crystal, space group, case, method, remark, surface formation energy [J/m^2]
Cu2Ga4Te7, "C2, no. 5", (421) surface plane, r²SCAN+rVV10, -, 0.53
Co2Pd3, "R-3m, no. 166", (0001) surface plane, r2SCAN, -, 1.37
BLuO3, "R-3c, no. 167", (11-20) surface plane, r2SCAN, -, 1.12
Al2C5Li2N10Zn, "C222, no. 21", (110) surface plane, r2SCAN, -, 0.66
Rb2HgZn2GeTe6, C2/c, (001) surface, r2SCAN, -, 0.16
Ir2Y4Zr, "C2/c, no. 15", (100) surface plane, r2SCAN, -, 1.09
BiHg4Ra8Sn3, "Pm-3m, no. 221", (321) surface plane, PBEsol, -, 0.49
Cu3GeSe4, "I-42m, no. 121", (110) surface plane, r2SCAN, -, 0.49
B8Hf3Sc, "P6/mmm, no. 191", (10-11) surface plane, r2SCAN, -, 3.55
Ag4Nb3O10Sr2, "Cmmm, no. 65", (001) surface plane, r²SCAN+rVV10, -, 1.20
NaFe2Rh3O8, P4332, (100) surface, r²SCAN+U, -, 1.44
GaGeLaO5, "Pbam, no. 55", (211) surface plane, r2SCAN, -, 1.11
Cs3F10KNa2O2Y2, "C2/c, no. 15", (111) surface plane, r²SCAN+rVV10, -, 0.50
N8ScZr6, "Fm-3m, no. 225", (100) surface plane, r2SCAN, -, 1.48
orthorhombic MgSiN2, Pna21, (100) surface, r²SCAN+rVV10, -, 2.28
Sr2ZnF2, I4/mmm, (105) surface, r2SCAN, -, 0.58
K4Zn2Sn12Ge9, P42/mmc, (001) surface, r2SCAN, -, 0.65
HgGaAlGeAs4, P222, (011) surface, r2SCAN, -, 0.60
CaCo2O4, P21/m, "(201) surface, no spin", r²SCAN+rVV10, -, 1.57
S5V2, "Fdd2, no. 43", (100) surface plane, r2SCAN, -, 0.27
C3Lu3Y, "R3c, no. 161", (11-20) surface plane, r2SCAN, -, 2.04
HfSbTa2, "P4_2/mmc, no. 131", (212) surface plane, r²SCAN+rVV10, -, 1.94
B2CTi2, "P6_3/mmc, no. 194", (11-28) surface plane, PBEsol, -, 3.55
zircon GdO4V, -, (100) surface plane, r2SCAN, -, 0.62
HgMg3, "Pm-3m, no. 221", (111) surface plane, r2SCAN, -, 0.61
GeNO3P, "P1, no. 1", (110) surface plane, r2SCAN, -, 1.24
NO5Ta2Y, "Pc, no. 7", (11-1) surface plane, r2SCAN, -, 1.62
BiO4Sc, "P2/c, no. 13", (110) surface plane, r2SCAN, -, 1.03
AsClO, "P2_12_12_1, no. 19", (301) surface plane, r²SCAN+rVV10, -, 0.16
MgZn3N2I2, Pbca, (021) surface, r²SCAN+rVV10, may be polar, 0.72
Al4O12Si3, "C2/m, no. 12", (100) surface plane, r2SCAN, -, 0.99
As2MgSi, "P4_12_12, no. 92", (201) surface plane, r2SCAN, may be polar, 0.62